{"formula": "intermetallic LuZn4", "sg": "I4/mmm, tetragonal", "xc": "PET-OMAD-S (machine-learned potential)", "E_f [eV per atom]": -0.21}
{"formula": "intermetallic NiPt3", "sg": "Pm-3m, cubic", "case": "on the lattice of NiCd3", "xc": "PET-OMat-S (machine-learned potential)", "bulk elastic modulus [GPa]": 54}
{"formula": "wurtzite MgTe", "xc": "LDA", "directionally averaged hole effective mass (harmonic mean) [m_0]": 0.437}
{"formula": "In4 N1 P1 Sb2", "sg": "R3m, rhombohedral", "case": "-1.5% biaxial strain in the (0001) plane", "xc": "r2SCAN", "strain along the (0001) plane normal [%]": 0.992}
{"formula": "K2 Rb2 Se1 Te1", "sg": "Imma, orthorhombic", "xc": "PBEsol", "E_f [eV per atom]": -1.02}
{"formula": "PdCo2Si4", "sg": "R-3m", "xc": "PBEsol", "DOS within ~0.2 eV of EF [states/eV per atom]": 0.453}
{"formula": "HgZnO2 (mercury zinc oxide)", "sg": "R-3m, rhombohedral", "case": "-1.6% biaxial strain in the (10-10) plane", "xc": "HSE06", "remark": "doubtful: a label or description may not fit the structure that was computed", "theoretical band gap [eV]": 2.45}
{"formula": "intermetallic Rh2Pt3Cu2", "sg": "R3m, rhombohedral", "xc": "PBEsol", "DOS within ~0.2 eV of EF [states/eV per atom]": 1.259}
{"formula": "FeCo6Pd", "sg": "Pmm2", "xc": "OFR2", "remark": "doubtful: it includes the strain energy of another functional's geometry", "E_f [eV per atom]": 0.06}
{"formula": "NaAg2AlCl6", "sg": "R3", "case": "+1.6% biaxial strain in the (10-10) plane", "xc": "PET-MAD-S 1.6 (machine-learned potential)", "E_strain [meV atom⁻¹]": 1.450, "average in-plane normal stress (+ tensile, − compressive) [GPa]": 0.651}
{"formula": "Nb1 Pt3 S3 Se5", "sg": "P3m1, trigonal", "xc": "rVV10", "E_f [eV per atom]": -0.48}
{"formula": "TaPt3", "sg": "Pm-3m", "case": "-2% biaxial strain in the (110) plane", "xc": "SevenNet-0 (machine-learned potential)", "E_strain [meV atom⁻¹]": 11.34, "average in-plane normal stress (+ tensile, − compressive) [GPa]": -5.642}
{"formula": "C2 F2 O4 Xe1", "sg": "C2/m, monoclinic", "case": "at 0.5 GPa", "xc": "rVV10", "remark": "doubtful", "directionally averaged hole effective mass (harmonic mean) [m_0]": 4.330}
{"formula": "Ba1 Ca1 Co1 Mn1 O5", "sg": "I4/mmm, tetragonal", "case": "+2% uniaxial strain along [001]", "xc": "HSE06", "maximum spin magnetic moment on a single atom [μB]": 3.516}
{"formula": "WTe2 (tungsten telluride)", "sg": "P-6m2, hexagonal", "xc": "HSE06", "theoretical lowest direct band-gap energy E_dir [eV]": 1.380}
{"formula": "ZrMoSn2S8 (zirconium molybdenum tin sulfide)", "sg": "C2/m, monoclinic", "xc": "MACE-MPA-0 (machine-learned potential)", "bulk elastic modulus [GPa]": 35}
{"formula": "FeCoSi", "sg": "P3m1", "case": "+2% biaxial strain in the (11-20) plane, other dimensions held", "xc": "PBEsol", "remark": "doubtful", "E_strain [meV atom⁻¹]": 12.74}
{"formula": "intermetallic TaVPd10", "sg": "C2/m, monoclinic", "xc": "BEEF-vdW", "magnetic moment [μ_B/atom]": 0.13}
{"formula": "MoRuFe2", "sg": "P4/mmm", "xc": "revTPSS", "remark": "not the ground state", "DOS within ~0.2 eV of EF [states/eV per atom]": 0.910, "⟨vF⟩ [10⁵ m/s]": 3.833, "near-EF spin polarization [%]": -33.17, "maximum spin magnetic moment on a single atom [μB]": 1.179}
{"formula": "K2PdS2 (potassium palladium sulfide)", "sg": "Cmc21, orthorhombic", "xc": "vdW-DF3-opt1", "remark": "doubtful", "directionally averaged hole effective mass (harmonic mean) [m_0]": 1.454}
{"formula": "Cd2Zn2SeTe3", "sg": "Amm2", "xc": "r2SCAN", "theoretical band gap [eV]": 0.92}
{"formula": "Rb2SiSb2", "sg": "Ibam", "xc": "PBEsol", "V/N [Å³ per atom]": 38.1}
{"formula": "Ta3Ru4Cu", "sg": "Pmmm", "case": "-1% uniaxial strain along [001]", "xc": "PBEsol", "theoretical band gap [eV]": 0.00}
{"formula": "Ag2MnF6 (silver manganese fluoride)", "sg": "C2/m, monoclinic", "xc": "SOGGA11-X", "theoretical band gap [eV]": 4.62}
{"formula": "intermetallic Zr2PdAu3", "sg": "P4mm, tetragonal", "xc": "mBEEF", "theoretical band gap [eV]": 0.00}
{"formula": "Br2 O1 Pu2 S1", "sg": "P-4m2, tetragonal", "xc": "SevenNet-l3i5 (machine-learned potential)", "E_f [eV per atom]": -1.75}
{"formula": "C7H3IN4", "sg": "P21, monoclinic", "xc": "HSE06+D3(BJ)", "remark": "doubtful", "electron band mass [m_0]": 8.16}
{"formula": "BaCrS2 (barium chromium sulfide)", "sg": "P4/nmm, tetragonal", "case": "+3% biaxial strain in the (001) plane, other dimensions held", "xc": "PBEsol+DMFT", "largest long-lived d-shell local moment in the paramagnetic state [μB]": 3.815, "instantaneous d-shell moment (maximum over sites) [μB]": 3.956}
{"formula": "intermetallic Ag2CoNiAl4", "sg": "P4mm, tetragonal", "xc": "rVV10", "remark": "doubtful: it includes the strain energy of another functional's geometry", "E_f [eV per atom]": -0.30}
{"formula": "C10H6S2", "sg": "P-1, triclinic", "case": "at 2 GPa", "xc": "M05-2X", "theoretical band gap [eV]": 5.44}
{"formula": "Ag1 Al1 Hg2 S2 Se2", "sg": "P1, triclinic", "xc": "r2SCAN", "theoretical density [g/cm^3]": 6.239, "⟨dNN⟩ [angstrom]": 2.412, "length of lattice vector a [angstrom]": 7.051, "unit-cell parameter b [angstrom]": 7.092, "c-axis lattice parameter [angstrom]": 8.425, "mean bond length between the Al site and its 4 nearest neighbours [angstrom]": 2.332}
{"formula": "intermetallic Rh8Al5Ga3", "sg": "P1, triclinic", "case": "P1 order with 50% unlike pairs", "xc": "r2SCAN", "theoretical band gap [eV]": 0.00}